First-principles data

Compound & Symmetry & Functional & Formation energy [eV per atom] \\
\hline
Sb2TeSe2 & R3m, #160 & rev-vdW-DF2 & -0.22 \\
BiLa5SrSe7 & P1, #1 & r2SCAN & -2.18 \\
ordered LaAlTe0.5Se2.5 & Amm2, #38 & r2SCAN+D4 & -1.53 \\
WTiO4 & P21/c, #14 & r2SCAN+rVV10 & -2.74 \\
Sn2Zn3K2Sb6 & I-4, #82 & r2SCAN & -0.23 \\
LiB3O2N2 & P21/m, #11 & HSE06 & -1.79 \\
K3Na2LiP18 & P1 & r2SCAN & -0.39 \\
Pt3NaO6 & Cmmm, #65 & r2SCAN & -0.86 \\
LaZn3Sb3 & R-3 & HSEsol & -0.49 \\
IrRh2 & Immm, #71 & r2SCAN & -0.03 \\
Bi3BaO4SeI & Pmn21, #31 & r2SCAN & -1.51 \\
BiCsO2 & C2/c, #15 & r2SCAN+rVV10 & -1.51 \\